DFT results

Formula & Space group & Case & Method & Remark & Result \\
\hline
GeSi2O6 & C2 & +2.4% biaxial strain in the (010) plane & rigid-ion Morse (force field) & - & energy difference ΔE with respect to the unstrained lattice 4.153 meV atom⁻¹; average in-plane stress (tensile positive) 1.964 GPa \\
BaCaTi2O6 & P4/mmm & - & LDA & doubtful & directionally averaged hole effective mass (harmonic mean) 1.141 m0 \\